| Formula | System | Functional | Remark | Core-level O 1s binding energy (from the vacuum level of the adsorbate-free surface, calibrated to one measured line) [eV] | Core-level O 1s binding-energy shift (relative to the substrate's own line) [eV] | Initial-state part of the O 1s shift (relative to the substrate's own line) [eV] | Final-state (screening) part of the O 1s shift (relative to the substrate's own line) [eV] |
|---|---|---|---|---|---|---|---|
| α-cristobalite SiO2(101) with 4.9 single silanols per nm² | surface O atom (bonded to H and Si, and to Mg of the adsorbate; level with the adsorbate-free surface's top heavy atom) beside the adsorbed product of the step O-H* + MgCp2 → O-Mg(C5H5)* + CpH, coverage 0.61 per nm² | r2SCAN ΔSCF on r2SCAN+rVV10 geometries | its lab check passed, but had no case like this; the product may have lower forms | 539.70 | 1.73 | 1.35 | 0.38 |
| bare (-111) surface of monoclinic HfO2 | O atom (bonded to C, and to Hf of the surface) of intact adsorbed hexafluoroacetylacetone (enol), 0.76 nm⁻² coverage | r2SCAN ΔSCF on r2SCAN+rVV10 geometries | its lab check passed, but had no case like this; at best metastable, as a reacted form is lower | 536.86 | 1.37 | 0.50 | 0.87 |